Computed values

Crystal	Space group	Method	Result
Np2NCl3	C2/m	r²SCAN	first-neighbor distance r(Np–N) 2.28 Å; first-neighbor distance r(Np–Cl) 2.83 Å
Tb₅Mg₂₄	I4̄3m	r²SCAN	dNN(Mg–Mg) 2.86 Å; first-neighbor distance r(Tb–Mg) 3.23 Å
BaZnSn₂Se₆	C2/c	r²SCAN+rVV10	first-neighbor distance r(Sn–Se) 2.49 Å; first-neighbor distance r(Zn–Se) 2.50 Å; first-neighbor distance r(Ba–Se) 3.24 Å
C₁₀H₉BrCuNS	P1̄	r²SCAN+rVV10	first-neighbor distance r(H–C) 1.08 Å; dNN(C–C) 1.33 Å; first-neighbor distance r(N–C) 1.34 Å; first-neighbor distance r(C–S) 1.72 Å; first-neighbor distance r(Cu–C) 1.85 Å; first-neighbor distance r(Cu–Br) 2.35 Å
SbP₂O₇	Pna2₁	r²SCAN	first-neighbor distance r(P–O) 1.47 Å; first-neighbor distance r(Sb–O) 1.94 Å
K₂RaSnPo₄	I4̄2m	r²SCAN+rVV10	first-neighbor distance r(Sn–Po) 2.90 Å; first-neighbor distance r(K–Po) 3.52 Å; first-neighbor distance r(Ra–Po) 3.59 Å
NaYVO₄F	C2/m	r²SCAN	first-neighbor distance r(V–O) 1.69 Å; first-neighbor distance r(Y–F) 2.25 Å; first-neighbor distance r(Na–F) 2.52 Å
TlInGeCl6	P312	r²SCAN+rVV10	first-neighbor distance r(In–Cl) 2.53 Å; first-neighbor distance r(Ge–Cl) 2.67 Å; first-neighbor distance r(Tl–Cl) 3.15 Å
La₈NiGa₂	C2/m	r²SCAN	first-neighbor distance r(La–Ni) 2.97 Å; first-neighbor distance r(La–Ga) 3.16 Å
Sc₂Ni₃Ge₅	Cmc2₁	r²SCAN	first-neighbor distance r(Ni–Ge) 2.30 Å; first-neighbor distance r(Sc–Ni) 2.57 Å; first-neighbor distance r(Sc–Ge) 2.78 Å
K₂Hf(PO₄)₂	P3̄	r²SCAN	first-neighbor distance r(P–O) 1.51 Å; first-neighbor distance r(Hf–O) 2.07 Å; first-neighbor distance r(K–O) 2.62 Å
Mg₅In₁₂Sn₂	C2/m	r²SCAN	first-neighbor distance r(Mg–In) 2.95 Å; first-neighbor distance r(In–Sn) 3.16 Å
UO₂(H₃PO₂)(H₂PO₂)₂	P2₁2₁2₁	r²SCAN	first-neighbor distance r(H–O) 1.01 Å; first-neighbor distance r(H–P) 1.40 Å; first-neighbor distance r(P–O) 1.50 Å; first-neighbor distance r(U–O) 1.78 Å
Sc₂NiZn	P4/mmm	r²SCAN	first-neighbor distance r(Sc–Ni) 2.74 Å; first-neighbor distance r(Sc–Zn) 2.88 Å
La8Ir5Pt	I-4	r²SCAN	first-neighbor distance r(La–Ir) 2.84 Å; first-neighbor distance r(La–Pt) 2.94 Å
Sc₆SnAs₃P₂	C2/m	r²SCAN	first-neighbor distance r(Sc–As) 2.64 Å; first-neighbor distance r(Sc–P) 2.65 Å; first-neighbor distance r(Sc–Sn) 2.86 Å
Na₂MoO₃(SeO₃)	P2₁3	r²SCAN	first-neighbor distance r(Se–O) 1.71 Å; first-neighbor distance r(Mo–O) 1.75 Å; first-neighbor distance r(Na–O) 2.35 Å
Zr₃InC	Cmcm	r²SCAN	first-neighbor distance r(Zr–C) 2.30 Å; first-neighbor distance r(Zr–In) 3.03 Å
ZnMn₂CrO₆	P1	r²SCAN+U	first-neighbor distance r(Mn–O) 1.89 Å; first-neighbor distance r(Cr–O) 1.95 Å; first-neighbor distance r(Zn–O) 1.96 Å
Ca3Ni6PdPt2	R-3m	r²SCAN	first-neighbor distance r(Ni–Pt) 2.52 Å; first-neighbor distance r(Ni–Pd) 2.61 Å; first-neighbor distance r(Ca–Ni) 2.92 Å; first-neighbor distance r(Ca–Pt) 2.92 Å
Na3Sn2TaSe6	C2/m	r²SCAN+rVV10	first-neighbor distance r(Ta–Se) 2.60 Å; first-neighbor distance r(Sn–Se) 2.90 Å; first-neighbor distance r(Na–Se) 2.91 Å
Ag5Al	P-62m	r²SCAN	dNN(Ag–Ag) 2.80 Å; first-neighbor distance r(Ag–Al) 2.86 Å
Mg5Ga	Amm2	r²SCAN	first-neighbor distance r(Mg–Ga) 2.99 Å; dNN(Mg–Mg) 3.02 Å
K2Ag2NpSe4	C2/m	r²SCAN+rVV10	first-neighbor distance r(Ag–Se) 2.62 Å; first-neighbor distance r(Np–Se) 2.84 Å; first-neighbor distance r(K–Se) 3.33 Å